Simulation summary

HSE06 on r2SCAN geometries predicts that a Zn atom (bonded to 4 O at 1.90 to 2.07 Å) in amorphous Ga-Zn-O with Ga:Zn = 1:2 (undefected host, quenched structure no. 4) (remark: such values missed their lab check; a learned potential made the glass) has a ⁶⁷Zn NMR quadrupolar coupling parameter C_Q of 32.3 MHz.
r2SCAN with HSE06 band edges gives a cobalt interstitial defect (Co_i) in rutile GeO2 (growth conditions chosen to minimise the dopant's formation energy, Co chemical potential 0 eV referenced to the element) (remark: a lower state may be missing; an unsure finite-size correction; not checked against measurements) an E_form at the VBM (q = +3) of -3.54 eV.